Computed values

[r2SCAN+rVV10] hydroxylated w-ZnO(0001) with a bridging OH coverage of 5.6 nm⁻², Hf atom (bonded to 4 Cl, and to O of the surface) of intact adsorbed HfCl4, at a coverage of 0.92/nm² (remark: the slab has an unscreened polarization field; a bond of the surface opens): shortest bond length Hf-Cl = 2.33 Å, longest bond length Hf-Cl = 2.55 Å, bond length Hf-O (to the surface) = 1.84 Å, height above the adsorbate-free surface's top heavy atom = 1.6 Å